Calculated properties

Q: What does LDA give for BiAs$_{5}$S$_{2}$Te$_{7}$ [Cm, #8] (remark: doubtful: it includes the strain energy of another functional's geometry)?
A: The ΔH$_{f}$ is -0.02 eV per atom.

Task: estimate the LDA result for ZrMgK$_{2}$Se$_{3}$S [P1, #1] (remark: doubtful: it includes the strain energy of another functional's geometry).
Answer: ΔH$_{f}$ -1.51 eV per atom